{"formula": "ScZr₂N₃", "sg": "C2/m", "xc": "r2SCAN", "shear modulus [GPa]": 171, "Young's modulus [GPa]": 418}
{"formula": "La₂NiSn₆", "sg": "Amm2", "xc": "r2SCAN", "net magnetic moment [μB/atom]": 0.0}
{"formula": "MgZnTe₂", "sg": "P4̄m2", "xc": "r2SCAN+rVV10", "net magnetic moment [μB/atom]": 0.0}
{"formula": "half-Heusler LiCdAs", "xc": "HSE06", "calculated band gap [eV]": 0.7}